Computed values

Compound & Space group & Case & Functional & Result \\
\hline
SrAg$_5$ & No. 191 & at the lattice parameters of SrMg$_5$ & r2SCAN meta-GGA & mean nearest-neighbour distance 3.169 Å; mean distance between the Ag site and its first-shell neighbors 3.090 Å \\
InGaZnO$_4$ & No. 160 & [0001], [11-20] shear strain component = +4.5% & r2SCAN meta-GGA & mean nearest-neighbour distance 1.985 Å; shortest Zn nearest-neighbour distance 1.978 Å; distance from zinc to the furthest atom in its first coordination sphere 1.999 Å \\